Calculated properties

karrooite (magnesium dititanate)
functional: GFN1-xTB (tight binding)
remark: doubtful
conduction-band effective mass: 2.26 m_e

YScTa2O8 [#3], ε_biax = +1.5% in the (001) plane
functional: DFT-PBE
remark: doubtful
conduction-band effective mass: 2.05 m_e

CdGa2HfO6 [#164]
functional: PBE+D3(BJ)
conduction-band effective mass: 0.30 m_e

KNaGa2O4 [P1]
functional: WC
conduction-band effective mass: 0.30 m_e

LaYAl2O6 [#121]
functional: rSCAN
conduction-band effective mass: 0.63 m_e

MgO [Fm-3m], +1% biaxial strain in the (001) plane
functional: DFT-r2SCAN
conduction-band effective mass: 0.36 m_e

SiO2 [P6222], +1.6% biaxial strain in the (11-20) plane, other dimensions held
functional: DFT-PBE
conduction-band effective mass: 0.51 m_e
measured: SiO2 (amorphous): electron mass 0.5 m_e (film, tunnelling effective mass, thermally grown thin oxide, Fowler-Nordheim tunnelling)

MgZnGe2O6 [#15]
functional: DFT-r2SCAN
conduction-band effective mass: 0.33 m_e

B2NP [#35]
functional: rSCAN
conduction-band effective mass: 0.41 m_e

Ge3Hf3N8 [#146]
functional: DFT-PBEsol
conduction-band effective mass: 0.31 m_e

InSbS3 [#12]
functional: DFT-PBEsol
conduction-band effective mass: 0.36 m_e

SnSSe, 2D sheet, +2.25% in-plane uniaxial strain perpendicular to the shortest lattice vector
functional: rev-vdW-DF2
conduction-band effective mass: 0.36 m_e

BaAl2ZrO6 [#123]
functional: BLYP
conduction-band effective mass: 0.63 m_e

In2Ga2AlN5 [#160]
functional: RPBE
conduction-band effective mass: 0.11 m_e

Pb2ZrGeN4 [Cm]
functional: DFT (LDA)
conduction-band effective mass: 0.47 m_e

magnesium chromite (MgCr2O4) [#227], uniaxial strain ε = -0.8% along [111]
functional: DFT-PBEsol
remark: not the ground state
conduction-band effective mass: 0.99 m_e

SnSi4C5 [#44], ε_biax = +0.5% in the (001) plane
functional: mBJ
remark: doubtful
conduction-band effective mass: 0.33 m_e

CdAl4As4S [#160]
functional: DFT-PBEsol
remark: doubtful
conduction-band effective mass: 0.12 m_e

Cd3ZnSe4 [#6], uniaxial strain ε = +2.4% along [100]
functional: DFT (LDA)
conduction-band effective mass: 0.05 m_e

K8SeS3 [Pm-3m]
functional: DFT-PBE
conduction-band effective mass: 0.35 m_e

SnSi3O8 [#5]
functional: r2SCAN+rVV10
conduction-band effective mass: 0.71 m_e

WMo3S4Se4 [#8], uniaxial strain ε = +3% along [001]
functional: PBE+D3(BJ)
conduction-band effective mass: 0.63 m_e

strontium aluminum tantalate (Sr2AlTaO6) [#123], fixed Sr2ScTaO6 cell
functional: DFT-PBEsol
remark: doubtful
conduction-band effective mass: 0.42 m_e

InGa4P5 [#44]
functional: WC
conduction-band effective mass: 0.08 m_e

BaHfO2S [#123]
functional: DFT-PBEsol
conduction-band effective mass: 0.38 m_e

Cs2InBiF6 [#225]
functional: DFT-PBE
conduction-band effective mass: 0.37 m_e

SnGe3Se2S2 [#6], ε_biax = +3% in the (001) plane
functional: rev-vdW-DF2
conduction-band effective mass: 0.29 m_e

tin(II) oxide (SnO), 2D sheet, +2% in-plane uniaxial strain perpendicular to the shortest lattice vector
functional: rSCAN
remark: doubtful: it relaxed to a cell whose proportions differ from the given one's by over 8%
conduction-band effective mass: 0.53 m_e

Mg6S5Se [#156]
functional: PBEsol+D3
conduction-band effective mass: 0.23 m_e

sodium antimony hexafluoride (NaSbF6) [#225], uniaxial strain ε = +0.8% along [110]
functional: RPBE
conduction-band effective mass: 0.97 m_e

W2Mo2SeTe7 [#156], -3% biaxial (0001) strain at constant perpendicular cell length
functional: optB88-vdW
conduction-band effective mass: 0.59 m_e

In3GaSe2S2 [#160]
functional: r2SCAN+D3(BJ)
conduction-band effective mass: 0.18 m_e